Simulation summary

| Crystal | Case | Functional | Remark | Result |
|---|---|---|---|---|
| one-OH-one-H-per-dimer Si(100)-(2×1) with all OH on the same side of the row | etch step (*Si)2(*SiH)Si(OH) + HF(g) + HF(g) → (*Si)(*SiH)SiF(OH) + *SiH + HF(g) (HF breaking the Si-Si back bond, with a second HF as the proton's relay), 1.18 nm² slab cell | transition-state theory on HSE06-D3(BJ)//r2SCAN+rVV10 | r2SCAN+rVV10 missed its lab check on barriers | log10 of the rate constant of crossing the barrier in s⁻¹ (from the adsorbed state, 25 °C) -15.3; log10 of the rate constant of crossing the barrier in s⁻¹ (from the adsorbed state, 250 °C) -2.9; log10 of the rate constant of crossing the barrier in s⁻¹ (from the adsorbed state, 600 °C) 3.7 |
| amorphous SiO2 with 4.1 OH per nm² | reaction O-H* + O-WCl4* → (O)2WCl3* + HCl (later ligand exchange; following O-H* + WCl5 → O-WCl4* + HCl; the grafted W is bonded to one O and one OH of the surface), 1.45 nm² cell | transition-state theory on RPBE//r2SCAN+rVV10 | r2SCAN+rVV10 missed its lab check on barriers; a higher saddle may lie on the way; a lower path may exist; one patch of a glass that a learned potential made; the products lie above the transition state | log10 of the rate constant of crossing the barrier in s⁻¹ (100 °C) 6.4; log10 of the rate constant of crossing the barrier in s⁻¹ (200 °C) 7.7; log10 of the rate constant of crossing the barrier in s⁻¹ (300 °C) 8.5; log10 of the rate constant of crossing the barrier in s⁻¹ (400 °C) 9.1 |